SiMe3(NMe2) adsorbed on Si(100)-(2×1), with one NH2 and one H on each dimer, and every NH2 on the same side of the row, intact molecule, surface coverage 0.85 nm^-2; rev-vdW-DF2//r²SCAN+rVV10 (remark: not checked against measurements); adsorption energy E_ads (negative = exothermic): -0.50 eV